Computed values

According to PBEsol with spin–orbit coupling, ZrHg₃ in Pm3̄m has a resistivity rise at 300 K of 0.34 % per K, a resistivity at 77 K of 10 μΩ cm, a resistivity of 8nm wire along best of three axes at 300 K of 62 μΩ cm, a current weighted mean free path at 300 K of 3.3 nm, a Drude lifetime at 300 K of 6.2 fs and an electronic thermal conductivity by Wiedemann Franz at 300 K of 16 W/(m K). At the r²SCAN level, ScNiC₂ in P4/nmm shows a resistivity rise at 300 K of 0.45 % per K, a resistivity at 77 K of 2.6 μΩ cm, a resistivity of 8nm wire along best of three axes at 300 K of 46 μΩ cm, a current weighted mean free path at 300 K of 4.9 nm, a Drude lifetime at 300 K of 10 fs and an electronic thermal conductivity by Wiedemann Franz at 300 K of 23 W/(m K). At the r²SCAN level, Y₄PSe₂S in P2/m shows a resistivity rise at 300 K of 0.36 % per K, a resistivity at 77 K of 4.4 μΩ cm, a resistivity of 8nm wire along best of three axes at 300 K of 45 μΩ cm, a current weighted mean free path at 300 K of 7.6 nm, a Drude lifetime at 300 K of 11 fs and an electronic thermal conductivity by Wiedemann Franz at 300 K of 26 W/(m K). At the r²SCAN level, SmPtAs in P63/mmc shows a resistivity rise at 300 K of 0.35 % per K, a resistivity at 77 K of 11 μΩ cm, a resistivity of 8nm wire along best of three axes at 300 K of 81 μΩ cm, a current weighted mean free path at 300 K of 8.0 nm, a Drude lifetime at 300 K of 14 fs and an electronic thermal conductivity by Wiedemann Franz at 300 K of 14 W/(m K). According to r²SCAN, Ti₂In₂N in R3̄m has a resistivity rise at 300 K of 0.40 % per K, a resistivity at 77 K of 3.9 μΩ cm, a resistivity of 8nm wire along best of three axes at 300 K of 45 μΩ cm, a current weighted mean free path at 300 K of 7.2 nm, a Drude lifetime at 300 K of 9.9 fs and an electronic thermal conductivity by Wiedemann Franz at 300 K of 21 W/(m K). According to r²SCAN, YScPt2Ga2 in P-3m1 has a resistivity rise at 300 K of 0.35 % per K, a resistivity at 77 K of 6.3 μΩ cm, a resistivity of 8nm wire along best of three axes at 300 K of 35 μΩ cm, a current weighted mean free path at 300 K of 4.9 nm, a Drude lifetime at 300 K of 6.4 fs and an electronic thermal conductivity by Wiedemann Franz at 300 K of 24 W/(m K). At the r²SCAN level, YAg₂ in I4/mmm shows a resistivity rise at 300 K of 0.35 % per K, a resistivity at 77 K of 2.2 μΩ cm, a resistivity of 8nm wire along best of three axes at 300 K of 27 μΩ cm, a current weighted mean free path at 300 K of 16 nm, a Drude lifetime at 300 K of 21 fs and an electronic thermal conductivity by Wiedemann Franz at 300 K of 66 W/(m K). At the PBEsol with spin–orbit coupling level, NiZnSb in F4̄3m shows a resistivity rise at 300 K of 0.36 % per K, a resistivity at 77 K of 1.3 μΩ cm, a resistivity of 8nm wire along best of three axes at 300 K of 18 μΩ cm, a current weighted mean free path at 300 K of 13 nm, a Drude lifetime at 300 K of 14 fs and an electronic thermal conductivity by Wiedemann Franz at 300 K of 91 W/(m K). According to r²SCAN, HfNiAu in I4mm has a resistivity rise at 300 K of 0.35 % per K, a resistivity at 77 K of 2.5 μΩ cm, a resistivity of 8nm wire along best of three axes at 300 K of 24 μΩ cm, a current weighted mean free path at 300 K of 12 nm, a Drude lifetime at 300 K of 18 fs and an electronic thermal conductivity by Wiedemann Franz at 300 K of 53 W/(m K). At the PBEsol with spin–orbit coupling level, BaPdSb2 in Cmcm shows a resistivity rise at 300 K of 0.34 % per K, a resistivity at 77 K of 8.4 μΩ cm, a resistivity of 8nm wire along best of three axes at 300 K of 40 μΩ cm, a current weighted mean free path at 300 K of 7.4 nm, a Drude lifetime at 300 K of 11 fs and an electronic thermal conductivity by Wiedemann Franz at 300 K of 19 W/(m K). At the PBEsol with spin–orbit coupling level, Hf₃Cu₄Ge₂ in P6̄2m shows a resistivity rise at 300 K of 0.36 % per K, a resistivity at 77 K of 11 μΩ cm, a resistivity of 8nm wire along best of three axes at 300 K of 95 μΩ cm, a current weighted mean free path at 300 K of 5.3 nm, a Drude lifetime at 300 K of 15 fs and an electronic thermal conductivity by Wiedemann Franz at 300 K of 11 W/(m K). According to r²SCAN, Rh6Sn5B2 in P-62m has a resistivity rise at 300 K of 0.37 % per K, a resistivity at 77 K of 3.1 μΩ cm, a resistivity of 8nm wire along best of three axes at 300 K of 44 μΩ cm, a current weighted mean free path at 300 K of 13 nm, a Drude lifetime at 300 K of 21 fs and an electronic thermal conductivity by Wiedemann Franz at 300 K of 37 W/(m K). At the r²SCAN level, Sc₃Ge₂S in Immm shows a resistivity rise at 300 K of 0.37 % per K, a resistivity at 77 K of 3.9 μΩ cm, a resistivity of 8nm wire along best of three axes at 300 K of 35 μΩ cm, a current weighted mean free path at 300 K of 7.7 nm, a Drude lifetime at 300 K of 13 fs and an electronic thermal conductivity by Wiedemann Franz at 300 K of 26 W/(m K). According to r²SCAN, BaSrAl₂Ge₂ in P3̄m1 has a resistivity rise at 300 K of 0.34 % per K, a resistivity at 77 K of 26 μΩ cm, a resistivity of 8nm wire along best of three axes at 300 K of 110 μΩ cm, a current weighted mean free path at 300 K of 1.9 nm, a Drude lifetime at 300 K of 3.3 fs and an electronic thermal conductivity by Wiedemann Franz at 300 K of 6.2 W/(m K). According to r²SCAN, TbNi₂Si₂ in I4/mmm has a resistivity rise at 300 K of 0.38 % per K, a resistivity at 77 K of 2.4 μΩ cm, a resistivity of 8nm wire along best of three axes at 300 K of 19 μΩ cm, a current weighted mean free path at 300 K of 7.0 nm, a Drude lifetime at 300 K of 11 fs and an electronic thermal conductivity by Wiedemann Franz at 300 K of 43 W/(m K). At the r²SCAN level, ErCuSb₂ in P4/nmm shows a resistivity rise at 300 K of 0.35 % per K, a resistivity at 77 K of 4.0 μΩ cm, a resistivity of 8nm wire along best of three axes at 300 K of 35 μΩ cm, a current weighted mean free path at 300 K of 9.7 nm, a Drude lifetime at 300 K of 9.1 fs and an electronic thermal conductivity by Wiedemann Franz at 300 K of 37 W/(m K). According to r²SCAN, Hf₃C₂N in Immm has a resistivity rise at 300 K of 0.48 % per K, a resistivity at 77 K of 1.0 μΩ cm, a resistivity of 8nm wire along best of three axes at 300 K of 19 μΩ cm, a current weighted mean free path at 300 K of 13 nm, a Drude lifetime at 300 K of 13 fs and an electronic thermal conductivity by Wiedemann Franz at 300 K of 65 W/(m K). At the r²SCAN level, τ-Ti₃Ni₂₀B₆ shows a resistivity rise at 300 K of 0.41 % per K, a resistivity at 77 K of 4.4 μΩ cm, a resistivity of 8nm wire along best of three axes at 300 K of 64 μΩ cm, a current weighted mean free path at 300 K of 3.8 nm, a Drude lifetime at 300 K of 16 fs and an electronic thermal conductivity by Wiedemann Franz at 300 K of 16 W/(m K). At the r²SCAN level, ScAlGe in Cmcm shows a resistivity rise at 300 K of 0.38 % per K, a resistivity at 77 K of 2.4 μΩ cm, a resistivity of 8nm wire along best of three axes at 300 K of 31 μΩ cm, a current weighted mean free path at 300 K of 11 nm, a Drude lifetime at 300 K of 14 fs and an electronic thermal conductivity by Wiedemann Franz at 300 K of 35 W/(m K). According to r²SCAN, Y₃NiAl₃Ge₂ in P6̄2m has a resistivity rise at 300 K of 0.37 % per K, a resistivity at 77 K of 5.9 μΩ cm, a resistivity of 8nm wire along best of three axes at 300 K of 61 μΩ cm, a current weighted mean free path at 300 K of 5.8 nm, a Drude lifetime at 300 K of 10 fs and an electronic thermal conductivity by Wiedemann Franz at 300 K of 16 W/(m K). At the PBEsol with spin–orbit coupling level, Ti7TaN8 in Fm-3m shows a resistivity rise at 300 K of 0.42 % per K, a resistivity at 77 K of 1.5 μΩ cm, a resistivity of 8nm wire along best of three axes at 300 K of 22 μΩ cm, a current weighted mean free path at 300 K of 3.5 nm, a Drude lifetime at 300 K of 4.6 fs and an electronic thermal conductivity by Wiedemann Franz at 300 K of 41 W/(m K). According to PBEsol with spin–orbit coupling, WSi in P4/nmm has a resistivity rise at 300 K of 0.39 % per K, a resistivity at 77 K of 2.0 μΩ cm, a resistivity of 8nm wire along best of three axes at 300 K of 44 μΩ cm, a current weighted mean free path at 300 K of 17 nm, a Drude lifetime at 300 K of 30 fs and an electronic thermal conductivity by Wiedemann Franz at 300 K of 43 W/(m K). At the r²SCAN level, Sr₃Ag₂In₄ in C2/m shows a resistivity rise at 300 K of 0.34 % per K, a resistivity at 77 K of 8.0 μΩ cm, a resistivity of 8nm wire along best of three axes at 300 K of 44 μΩ cm, a current weighted mean free path at 300 K of 7.8 nm, a Drude lifetime at 300 K of 12 fs and an electronic thermal conductivity by Wiedemann Franz at 300 K of 19 W/(m K). According to r²SCAN, La₂Rh₅B₄ in Fmmm has a resistivity rise at 300 K of 0.40 % per K, a resistivity at 77 K of 6.6 μΩ cm, a resistivity of 8nm wire along best of three axes at 300 K of 36 μΩ cm, a current weighted mean free path at 300 K of 6.0 nm, a Drude lifetime at 300 K of 14 fs and an electronic thermal conductivity by Wiedemann Franz at 300 K of 16 W/(m K).